Simulation summary

Formula, Symmetry, Theory, Energy barrier for interlayer sliding [meV/Å²]
Sc₂CBr₂, #166, optB86b-vdW, 0.92